Computed values

cubic NiPtGe (space group F-43m, no. 216)
functional: WC
electronic density of states near the Fermi level (within about 0.2 eV): 0.576 states/eV per atom
mean Fermi speed: 5.073 10⁵ m/s

hexagonal Mo₂P₃ (space group P-6m2, no. 187), (0001) in-plane biaxial strain of +2.25%
functional: DFT-r2SCAN
electronic density of states near the Fermi level (within about 0.2 eV): 0.187 states/eV per atom
strain energy per atom: 13.59 meV/atom
mean in-plane stress σ∥ (positive = tensile): 5.942 GPa

cubic Ba₂ZnIn (space group Fm-3m, no. 225)
functional: r2SCAN+D4
electronic density of states near the Fermi level (within about 0.2 eV): 0.779 states/eV per atom
mean Fermi speed: 4.694 10⁵ m/s

hexagonal La₂CuZnSi₂ (space group P-6m2, no. 187)
functional: DFT-r2SCAN
electronic density of states near the Fermi level (within about 0.2 eV): 0.739 states/eV per atom
unscreened plasma energy averaged over polarisation directions: 2.665 eV
ħω_p,ab: 3.207 eV
orientation-averaged ρλ product: 20.57 10⁻¹⁶ Ω m²
ρλ figure of merit for basal-plane transport: 14.54 10⁻¹⁶ Ω m²